DFT results

compound & symmetry & case & functional & remark & result & measured \\
\hline
RhSn₂ intermetallic & I4/mcm & substitutional Ge on the Sn site, site fraction 1/16 & MACE-MPA-0 (machine-learned potential) & - & substitutional energy 0.35 eV & - \\
HfAgZn₁₄ intermetallic & Amm2 & neutral Ag antisite on the Zn site (next to 12 Zn), simulation box of 32 atoms & r2SCAN+SOC & - & DOS within ~0.4 eV of E_F 0.277 states/eV per atom & - \\
gold tin antimonide AuSn₃Sb₂ & I4/mmm & substitutional In on the Sn site (next to 4 Au and 2 Sb), site fraction 1/15 & MACE-MPA-0 (machine-learned potential) & - & substitutional energy -0.04 eV & - \\
LaFe3Ge2 & P63/mmc & neutral N interstitial, 36-atom cell & r²SCAN & - & maximum atomic displacement in the host lattice 0.160 Å & - \\
GaInBAs₃ & Imm2 & substitutional P on the As site (next to 2 B), site fraction 1/15 & HSE & doubtful: it includes the strain energy of another functional's geometry & substitutional energy -0.09 eV & - \\
BaBiS2F & P4/nmm & - & r2SCAN+SOC & - & average volume per atom 24.9 Å³ per atom & - \\
W3Mo3Al2 & R32 & (10-10) surface, 6.0 Å film & DFT-LDA & - & DOS within ~0.2 eV of E_F 1.000 states/eV per atom & - \\
lanthanum palladium silver silicide La₂Pd₄AgSi₃ & P-4m2 & - & AM05 & - & DOS within ~0.4 eV of E_F 0.579 states/eV per atom & - \\
lanthanum orthotantalate (LaTaO₄) & Cmc2₁ & substitutional Ce on the Ta site, site fraction 1/4 & r²SCAN & - & total magnetic moment per cell 1 μB; largest local spin magnetic moment μ_spin 0.429 μB & - \\
KHI₂ & I4/mcm & - & vdW-DF3-opt1 & - & hole effective mass (harmonic mean over directions) 0.692 m₀ & - \\
Ta4Ti3C7 & R3m & - & GGA-PBEsol & - & formation energy -0.82 eV per atom & - \\
ZnCd₅S₃Se₃ & Cm & neutral Cd vacancy defect (site 4 of 5), 24-atom cell, μ_i = μ_i(pure element) & vdW-DF2 & doubtful: it includes the strain energy of another functional's geometry & formation energy 2.82 eV & - \\
Li2CeN2 & P-3m1 & (10-11) surface, 8.0 Å film & HSE & - & VBM depth below vacuum 3.81 eV & - \\
scandium monoantimonide (ScSb) & P6₃/mmc & (11-20)-oriented surface, slab thickness = 6.1 Å & GGA-PBEsol & - & surface energy 1.23 J/m² & - \\
Mo3N2 & R-3c & (10-11) surface, 4.2 Å film & r²SCAN & - & E_vac − E_F 3.76 eV & - \\
TaWMo4RuIr & Pmm2 & - & PET-OMat-S (machine-learned potential) & - & v_t (polycrystal) 2.688 km s⁻¹; Debye temperature (elastic) 357.5 K & - \\
Ta₂Pd₄AgHg₂ intermetallic & C2/m & - & GGA-PBEsol & - & average volume per atom 16.4 Å³ per atom & - \\
Na2LaSbS4 & P2/m & - & GGA-PBEsol & - & formation energy -1.28 eV per atom & - \\
cesium cadmium bismuth bromide CsCdBiBr₆ & P312 & substitutional Al on the Cd site, site fraction 1/6 & r²SCAN & - & unit-cell parameter a 7.292 Å; lattice parameter c 8.043 Å; mean distance between the dopant and its 6 nearest neighbours 2.516 Å; relative change in volume per atom -1.960 % & - \\
Pt2PdAl & P4/mbm & - & rev-vdW-DF2 & - & DOS within ~0.4 eV of E_F 0.615 states/eV per atom & - \\
hcp Ni & P63/mmc & - & vdW-DF2 & - & total magnetic moment per atom 0.65 Bohr magnetons per atom & Ni (fcc, Fm-3m): saturation moment per atom 0.606 μB (0 K) \\
WNb₆C₂N₅ & P1 & neutral Nb vacancy defect (site 1 of 6), 28-atom cell, μ_i = μ_i(pure element) & PET-MAD-S 1.6 (machine-learned potential) & - & formation energy 3.58 eV & - \\
Al7P6As & R3m & neutral Al vacancy (site 7 of 7), 56-atom cell & PBEsol+D3(BJ) & doubtful: the moment doesn't fit the electron count, so bands are partly filled on this k-mesh & computed largest spacing between adjacent energy levels near the Fermi level 0.716 eV; computed ε(lowest unoccupied) − ε(highest occupied) 0.000 eV & - \\
Cs₂N₃Br(100) surface & P4/mbm & slab thickness = 12.5 Å & LAK & - & EA 0.89 eV & - \\